Simulation summary

According to r2SCAN with HSE06 band edges, the Zr₃Au–SiGe(100) interface (remark: this method failed its lab check) has an E_c − E_F at the interface of 0.43 eV and an E_F − E_v at the interface of 0.61 eV.